{"formula": "V13Cs3O28F12", "sg": "I-43m, no. 217", "xc": "HSE06", "theoretical bandgap energy [eV]": 3.8}
{"formula": "W2Ti2N5", "sg": "P-3m1, no. 164", "xc": "r²SCAN", "bulk modulus [GPa]": 135}
{"formula": "TiHf3N2", "sg": "Amm2, no. 38", "case": "(010) slab", "xc": "r²SCAN", "surface energy σ [J m-2]": 2.5}
{"formula": "Ru2Y", "sg": "P63/mmc, no. 194", "case": "(10-12) slab", "xc": "r²SCAN", "work function φ [eV]": 3.4}
{"formula": "BeHgSiO4", "sg": "I-4, no. 82", "case": "(100) slab", "xc": "r²SCAN", "VBM depth below vacuum [eV]": 7.4}
{"formula": "Ba6K2Ge4Te5", "sg": "C2, no. 5", "xc": "r2SCAN+rVV10", "mass density [g cm⁻³]": 4.69, "energy relative to the most stable decomposition products [meV per atom]": 165, "energy of cohesion [eV atom⁻¹]": 3.86}
{"formula": "NbSc6Te7Br7", "sg": "C2, no. 5", "xc": "r2SCAN+D4", "sliding barrier ΔE_slide [meV Å⁻²]": 0.18, "interlayer sliding barrier (at the harder gap if there are two) [meV Å⁻²]": 0.38}
{"formula": "Cd2CoTeO6", "sg": "P21/c", "xc": "r²SCAN", "net spin moment [Bohr magnetons per atom]": 0.0}
{"formula": "AgInC2O6", "sg": "R-3, no. 148", "xc": "r2SCAN+rVV10", "theoretical bandgap energy [eV]": 2.7}
{"formula": "CrAlCaO4", "sg": "P21/m, no. 11", "xc": "r²SCAN", "largest local moment [Bohr magnetons]": 2.41, "spontaneous magnetization [T]": 0.00, "ferromagnetic stabilization energy relative to the lowest competing magnetic order [meV per magnetic atom]": -2}
{"formula": "Be2Cd2TeSe3", "sg": "C2, no. 5", "xc": "r2SCAN+rVV10", "bulk modulus [GPa]": 62}
{"formula": "BiLa3O2S4", "sg": "P21/m, no. 11", "case": "temperature: 300, carriers: electrons, doping: 19", "xc": "strained cells' stresses (r2SCAN+rVV10)", "longitudinal elastic constant c_l (input to AMSET) [GPa]": 76}
{"formula": "SnCu2BaS4", "sg": "I222, no. 23", "xc": "an optimally tuned hybrid (PBE-based, with a spin-orbit correction)", "theoretical lowest direct band gap minus fundamental band gap from the optimally tuned hybrid [eV]": 0.05}
{"formula": "CrC7O5NHF2", "sg": "P-1, no. 2", "xc": "r2SCAN+rVV10", "shear elastic modulus [GPa]": 6, "Young's modulus [GPa]": 15}
{"formula": "LuNi4In", "sg": "F-43m", "xc": "r²SCAN", "heat of formation [eV atom⁻¹]": -0.4}
{"formula": "HgCs2Cl4", "sg": "Pnma, no. 62", "xc": "HSE06", "theoretical bandgap energy [eV]": 4.2}
{"formula": "Pd8TaHf5", "sg": "P4/mmm, no. 123", "xc": "r²SCAN", "heat of formation [eV atom⁻¹]": -0.7}
{"formula": "W2Si3", "sg": "I4/mmm", "case": "(001) surface", "xc": "r²SCAN", "work function φ [eV]": 4.8}
{"formula": "Zn2Fe", "sg": "P4/mmm, no. 123", "xc": "r²SCAN", "shear elastic modulus [GPa]": 42, "Young's modulus [GPa]": 110}
{"formula": "Al3Ga", "sg": "P63/mmc, no. 194", "xc": "r²SCAN", "mass density [g cm⁻³]": 3.83, "energy relative to the most stable decomposition products [meV per atom]": 92, "energy of cohesion [eV atom⁻¹]": 3.31, "electronic density of states at the Fermi level N(E_F) [per eV per atom]": 0.40}
{"formula": "Ru2LuSi2", "sg": "I4/mmm, no. 139", "xc": "r²SCAN", "square root of the Fermi-surface average of v_F² [10⁵ m/s]": 5.74, "plasma frequency for light polarized along a [eV]": 4.35, "unscreened plasma frequency along b [eV]": 4.35, "ω_p (E ∥ c) [eV]": 5.39}
{"formula": "CuScSb", "sg": "R3m, no. 160", "case": "(11-20) slab", "xc": "r²SCAN", "work function φ [eV]": 4.1}
{"formula": "Nb2TaK3O9", "sg": "P3m1, no. 156", "xc": "HSE06", "theoretical smallest direct band-gap energy E_g,dir [eV]": 3.98, "theoretical E_gap with SO coupling [eV]": 3.72, "mass density [g cm⁻³]": 5.41, "energy relative to the most stable decomposition products [meV per atom]": 3}
{"formula": "Bi23MoAs8Se24", "sg": "Cm", "xc": "r2SCAN+rVV10", "heat of formation [eV atom⁻¹]": -0.3}
{"formula": "Os3CoAs8", "sg": "P2/m, no. 10", "xc": "r²SCAN", "heat of formation [eV atom⁻¹]": -0.3}
{"formula": "calcite-type GaBO3", "xc": "DD-RSH-CAM with spin-orbit coupling", "theoretical DD-RSH-CAM minimum direct gap minus fundamental gap [eV]": 0.00}
{"formula": "CrMgO4", "sg": "C2/m, no. 12", "xc": "r²SCAN", "mass density [g cm⁻³]": 3.15, "energy relative to the most stable decomposition products [meV per atom]": 14, "energy of cohesion [eV atom⁻¹]": 5.02}
{"formula": "Ca4Fe14O25", "sg": "C2", "xc": "r2SCAN+U", "bulk modulus [GPa]": 157}
{"formula": "HgSr2Na2Po2Te", "sg": "R-3m, no. 166", "xc": "r2SCAN+rVV10", "shear elastic modulus [GPa]": 17, "Young's modulus [GPa]": 43}
{"formula": "MgCu2GeSe4", "sg": "Pmn21, no. 31", "xc": "HSE06", "theoretical bandgap energy [eV]": 1.4}
{"formula": "Tl12Sr4Li", "sg": "Im-3m, no. 229", "xc": "r²SCAN", "minimum site-exchange energy of two unlike atoms [eV]": 0.27}
{"formula": "ZnRu15MnGe15", "sg": "R3, no. 146", "case": "(11-20) slab", "xc": "r²SCAN", "surface energy σ [J m-2]": 1.8}